Computed values

formula, symmetry, case, functional, remark, result
trigonal Rb2CsBr3, P-3m1, -, PET-MAD-S 1.6 (machine-learned potential), -, bulk modulus 12 GPa
tetragonal PtSrGe3, I4mm, under 5 GPa pressure, DFT-PBEsol, -, density of states within about 0.2 eV of the Fermi level 0.309 states/eV per atom
triclinic As2OSeS, P1, (010)-plane biaxial strain: -2.4%, PET-MAD-S 1.6+D3(BJ) (machine-learned potential), -, volume 21 Å³ per atom
triclinic K2SrSiS3Se, P1, -, PET-MAD-S 1.6 (machine-learned potential), -, bulk modulus 26 GPa
monoclinic V2PtS4Se2, C2/m, -, rVV10, -, volume 19 Å³ per atom
epsilon-indium monoselenide, P-6m2, under 6 GPa pressure, PET-OMAD-S+D3(BJ) (machine-learned potential), -, volume 24 Å³ per atom
ZrTe2S, P21/m, on the lattice of TiTe2S, HSE06+D3(BJ), -, density of states within about 0.2 eV of the Fermi level 0.152 states/eV per atom
MnCoPtNi, P-1, -, DFT (LDA), -, density of states within about 0.4 eV of the Fermi level 1.490 states/eV per atom; spin polarisation near the Fermi level 4.33 %; largest spin moment on one atom 2.979 μB
Al3P2As, I-4m2, +2% biaxial strain in the (001) plane, PBEsol on HSE06 bands + SOC, -, "electron mobility at 300 K (mean over directions) 594.6 cm²/(V s); electron mobility at 300 K (in the strained plane, on average) 748.5 cm²/(V s); electron mobility at 300 K (normal to the strained plane) 286.9 cm²/(V s); hole mobility at 300 K (mean over directions) 251.2 cm²/(V s); hole mobility at 300 K (in the strained plane, on average) 218.5 cm²/(V s); hole mobility at 300 K (normal to the strained plane) 316.5 cm²/(V s)"
tetragonal Al2AgZr, P4/mmm, same cell size and shape as ZrCuAl2, DFT-r2SCAN, -, resistivity from phonons at 300 K (in the basal plane) 12.25 μΩ cm; resistivity from phonons at 300 K (along c) 8.974 μΩ cm; electron-phonon coupling constant λ 0.228; electrons' mean free path at 300 K 14.37 nm
tetragonal InMg3N3, P4/mmm, -, SevenNet-0 (machine-learned potential), -, elastic constant C44 20.61 GPa; Poisson's ratio (Hill average) 0.338; longitudinal speed of sound in a polycrystal 6.424 km/s; transverse speed of sound in a polycrystal 3.176 km/s; elastic Debye temperature 453.7 K
AuMn2Zn, I-4m2, -, r²SCAN+rVV10, not the ground state, volume 15 Å³ per atom
trigonal SnYCsCl6, P312, (0001)-plane biaxial strain: -2.25%, DFT-PBEsol, -, "energy relative to the unstrained cell 3.098 meV/atom; mean in-plane stress, positive in tension -0.593 GPa"
monoclinic AlGa2SbAs2, Cm, -, DFT-HSE06, -, calculated smallest direct gap 1.346 eV; hole mass (harmonic mean over directions) 0.162 m_e
tetragonal AgPd2Hf, P4/mmm, -, r²SCAN+D3(BJ)-ATM+SOC, -, energy of formation -0.4 eV per atom
Y2Ni4Ge2SbAs, Amm2, -, DFT-HSE06, -, volume 17 Å³ per atom
Cs2AuH, R-3m, -, DFT-HSE06, -, calculated smallest direct gap 2.708 eV
orthorhombic MoW2Nb3, Amm2, -, DFT-PBEsol, -, volume 16 Å³ per atom
tetragonal SnAg4Sb, P4/mmm, (110)-plane biaxial strain: +1%, DFT-r2SCAN, -, strain normal to the (110) plane -1.417 %
hexagonal ordered Zr0.5Ti0.5N, P-6m2, -, DFT-PBEsol, -, volume 11 Å³ per atom
Cd4SnSSe4, R3m, on the lattice of Pb4SnSSe4, PET-MAD-S 1.6 (machine-learned potential), -, lowest optical phonon at the zone centre (negative if imaginary) -34.12 cm⁻¹
orthorhombic ordered CaSe0.25Te0.75, Cmmm, "ε_[010] = +1.5%, uniaxial", SevenNet-l3i5 (machine-learned potential), -, "energy relative to the unstrained cell 1.391 meV/atom; uniaxial stress, positive in tension 0.929 GPa"
MgLaCu2Al, I-4m2, -, DFT-HSE06, -, volume 20 Å³ per atom
rhombohedral PtSe, R3m, -, TM, -, energy of formation -0.1 eV per atom
monoclinic Au2GeS3, Cc, -, HLE16, -, mean electron mass 0.20 electron masses
orthorhombic Nb2CN, Cmc2_1, -, DFT-r2SCAN, -, electron-phonon coupling constant λ 0.460; electrons' mean free path at 300 K 5.080 nm
InGa3VSb5, R3m, -, DFT-r2SCAN, -, density of states within about 0.2 eV of the Fermi level 0.153 states/eV per atom; spin polarisation near the Fermi level 60.71 %; largest spin moment on one atom 2.237 μB
NbVW2, Cmmm, -, DFT-PBEsol, -, volume 15 Å³ per atom
orthorhombic Cd2Mg2CsAs3, Pmmm, -, PET-OMAD-S+D3(BJ) (machine-learned potential), -, volume 25 Å³ per atom
trigonal GaGeO3, P-31m, "ε_[11-20] = -2.4%, uniaxial", MVS, -, calculated band gap 3.8 eV
HfZrTiS6, P3m1, -, HSE06+D3(BJ), -, calculated smallest direct gap 1.095 eV
tetragonal Y2SbSe, P4/mmm, -, DFT (LDA), -, elastic Debye temperature 304.6 K